Cd1 Mg2 P2 (space group #156); DFT (r2SCAN); m$_h$* (ab plane): 1.4 mₑ; m*$_h$,∥c: 0.18 mₑ